Calculated properties

According to r2SCAN+rVV10, the reaction PH2C(CH3)3(g) → PHC(CH3)3* + H* (dissociative adsorption) at two atoms of one trimer (bare As and bare As) on InAs(111)B-2×2 free of foreign adsorbates (lateral cell area of 1.92 nm²) has an interatomic distance of the newly created P-As bond in the reaction product of 2.34 Å and an interatomic distance of the newly created H-As bond in the reaction product of 1.53 Å.